Computed values

Al-Sc compound Al3Sc in Pm-3m, random substitution of aluminum by germanium, concentration 8% on the aluminum sublattice, 5.8 per 100 sites overall | DFT-PBEsol | minimum interatomic distance r_min for Ge-Ge pairs: 2.91 Å | shortest Ge–Sc distance: 2.78 Å | shortest Ge–Al distance: 2.82 Å | minimum interatomic distance r_min for Sc-Sc pairs: 3.89 Å | shortest Sc–Al distance: 2.82 Å | minimum interatomic distance r_min for Al-Al pairs: 2.81 Å